Computed values

* hydroxylated α-cristobalite SiO$_{2}$(101) (single silanols, 4.9 OH/nm²), band of the O-H stretch of OH bonded to Hf and Si (one mode per cell) at the reacting site before the step Hf-O-H* + SiH(NMe2)3 → Hf-O-SiH(NMe2)2* + HNMe2 (earlier: HfCl4 binds at O-H and loses Cl as HCl, then H2O replaces the grafted group's Cl with OH, releasing HCl (three times)), slab model with a cell area of 1.6 nm²: rev-vdW-DF2 ⟨d⟩ of the stretching bonds 0.979 Å